Calculated properties

At the hybrid DFT (HSE06) level, O-vacancy defect in an a-In-Zn-O film composition of In:Zn = 1:3 (atomic) (averaged over 6 sites whose O site has 2 In and 2 Zn neighbours) (remark: a learned potential made the glass; not checked against measurements; the RPA puts such levels lower in energy; leaves out sites that trap nothing; some of its traps are shallow in r2SCAN, and may ionise in a larger cell) shows a transition level below conduction band (+2/0, after any downhill hop at each charge) of -0.22 eV.

At the r2SCAN+rVV10 level, the reaction BuSH → SBu* + H* (by S-H scission, opening one of the surface's Si-Si bonds; BuSH = butanethiol) on Si(110) surface with each topmost Si atom capped by one hydrogen atom (supercell area of 1.25 nm²) (remark: this method missed its lab check on barriers) shows an activation barrier (from the adsorbed state) of 1.68 eV and a transition-state energy (relative to the separated reactants) of 1.30 eV.

According to ωB97M-V//ωB97X-D3(BJ), formation of the BH2⁻ product ion from gas-phase BH2(SiH3)⁻ by SiH3 loss (remark: not checked against measurements; a ground state's spin is unsure) has a dissociation energy at 0 K of 4.24 eV.

According to B2GP-PLYP-D3(BJ)//ωB97X-D3(BJ), the gas-phase dissociative ionization e⁻ + Ru(allyl)Cl(CO) → RuCl(CO)⁺ + allyl + 2 e⁻ (remark: not checked against measurements) has a thermochemical threshold energy at 0 K of 12.29 eV.